r2SCAN molecular dynamics predicts that the recoil ejection of S from the surface of initially bare Cu(111), then modified (added S: 9.1 per nm²) (kick along the outward normal to the S atom, which has 3 S-Cu bonds to the surface and is outermost, 0.66 nm² cell at 0 K) (remark: not checked against measurements) has an estimated outward translational energy of the desorbed S atom after a recoil of 6.884 eV of 0.17 eV and an estimated outward translational energy of the desorbed S atom after a recoil of 8.805 eV of 2.33 eV.